Within r2SCAN+rVV10, a top La atom (originally bonded to 8 Cl) carrying 1 N2H4 on LaCl3(10-10) (surface unit cell of 1.96 nm²) is found to have a Bader charge of the La atom of 2.13 e, a total Bader charge of the ligands of 0.09 e, an outward displacement of the La atom of 0.15 Å, a length of the La atom's shortest bond to the surface of 2.92 Å and a number of the La atom's remaining bonds to the surface of 8.